FeRuRh2 in I4/mmm | r2SCAN | unscreened plasma energy of the conduction electrons 3.98 eV | minimum unscreened plasma energy over polarizations 3.58 eV | lowest plasmon energy 9.25 eV | LSPR quality factor −ε′/ε″ (λ = 633 nm) 0.55 | solar absorptance of an opaque sample 25 % | visible light transmittance of a 10 nm film 8 %